Simulation summary

Se vacancy in free-standing monolayer 2H-WSe2 under 4% biaxial tensile strain; rev-vdW-DF2; equilibrium charge state at midgap 0.00 e
vacancy of Mo in free-standing monolayer MoS2 (2H) under 2% biaxial compression; dielectric-dependent range-separated hybrid r²SCAN; equilibrium charge state at midgap 0.00 e; maximum stable charge state 1 e; lowest stable charge state -2 e
silicon atom replacing tungsten in a free-standing 2H-WS2 monolayer; dielectric-dependent range-separated hybrid r²SCAN; equilibrium charge state at midgap 0.00 e; maximum stable charge state 1 e; lowest stable charge state -2 e
SH substituting for Se in freestanding monolayer 2H-MoSe2; dielectric-dependent range-separated hybrid r²SCAN; equilibrium charge state at midgap 1 e; maximum stable charge state 1 e; lowest stable charge state -1 e
O_ad on free-standing ML phosphorene; HSE06; equilibrium charge state at midgap 0.00 e; sole thermodynamically stable charge 0.00 e
Sc adatom defect in free-standing monolayer h-BN; HSE06; equilibrium charge state at midgap 0.00 e; maximum stable charge state 1 e; lowest stable charge state -1 e
in-layer C interstitial in free-standing InSe monolayer; rev-vdW-DF2; equilibrium charge state at midgap 0.00 e